Li$_2$MnSiTe$_4$ (I$\bar{4}$2m) by TASK (remark: doubtful) => harmonic average of the effective mass of holes over crystal directions 0.477 m_0
MgPt2 (Pnma) by r²SCAN => formation enthalpy -0.70 eV atom⁻¹
Pb10SSeTe8 (C2/m) by PBEsol => volume per atom 32.0 Å³ per atom
INU (P4/nmm) by optB88-vdW+U => highest spin moment of any atom 2.001 μB
BTe (Fmm2) by r2SCAN+D3(BJ) (remark: doubtful: two programs disagree under rev-vdW-DF2) => calculated band-gap energy 1.51 eV
Ni-Cu-In compound Ni$_3$CuIn$_2$ (P3m1) by PBEsol => mass density 9.063 g/cm^3, mean nearest-neighbor separation 2.500 angstrom, cell length a 2.909 angstrom, cell parameter along the c axis 11.73 angstrom, average distance from the Ni site to its 12 nearest neighbors 2.719 angstrom
Ta-Cr compound Ta$_5$Cr$_2$ (C2/m) by PBEsol => wavenumber of the lowest-lying optical phonon at the Brillouin zone centre (negative if imaginary) 84.82 cm⁻¹
Sc-Li-Zn compound Sc$_4$Li$_3$Zn (P4/mmm) by PBEsol (remark: without LO-TO splitting) => highest phonon wavenumber at q = 0 (without LO–TO splitting) 371 cm⁻¹
copper telluride Cu$_2$Te (Cmcm), -2% isotropic strain within the (010) plane by r2SCAN+D3(BJ) => volume per atom 18.7 Å³ per atom
Nb4W (I4/m) by optB88-vdW => N(E) within ~0.2 eV of E$_F$ 1.171 states/eV per atom
InGaAl4As4P2 (Cm), on the lattice of InGaAl4Sb4P2 by r²SCAN => mean nearest-neighbor separation 2.561 angstrom, average distance from the As site to its 4 nearest neighbors 2.616 angstrom
titanium iridium silicide TiIrSi (Pnma) by PBEsol => volume per atom 14.3 Å³ per atom